DFT-r2SCAN gives Ge4SiO4TeSe5 [P-4] an E_form of -1.07 eV/atom.
r²SCANh gives CdGa4ON4 [R3m] a theoretical direct band gap of 2.13 eV, a crystal density of 6.41 g/cm³ and an energy above the convex hull of competing phases of 47 meV/atom.